Simulation summary

interstitial silicon near the interface of SiO2 on Si3N4, d = 6.6 Å from interface 2 into the a-Si3N4, bonded to 4 N (charge +4), bonded to 1 H, 2 N and 1 Si (charge -2) | HSE06 (remark: one site in one model; its rebonding leaves an atom further out short of a bond; the defect moves or rebonds away from this site; not converged with the cell's size; this method missed its lab check) | E(+2/0) − EV, with EV of amorphous Si3N4: 1.92 eV | E_CBM(a-Si3N4) − ε(+2/0): 2.52 eV | E(+2/0) − EV, with EV of amorphous SiO2: 4.26 eV | E_CBM(a-SiO2) − ε(+2/0): 3.21 eV